| Compound | Space group | Theory | Remark | K0 [GPa] |
|---|---|---|---|---|
| trigonal Hf2CN4 | P-3m1 | PET-OMAD-S (machine-learned potential) | - | 173 |
| tetragonal B2NP | I-42d | PBEsol | - | 243 |
| orthorhombic SrAuGa2Sn intermetallic | Imm2 | SevenNet-l3i5 (machine-learned potential) | - | 54 |
| monoclinic NaLi3H4Se4 | C2 | PET-MAD-S 1.6+D3(BJ) (machine-learned potential) | - | 18 |
| tetragonal Ag2Ni5 intermetallic | I4/mmm | r²SCAN | doubtful | 164 |
| cubic CaScZnGa intermetallic | F-43m | MACE-MPA-0 (machine-learned potential) | - | 53 |
| hexagonal tantalum tin selenide TaSnSe2 | P-6m2 | HSE06 | - | 66 |
| hexagonal Au2Ag3In intermetallic | P-6m2 | PBEsol | - | 118 |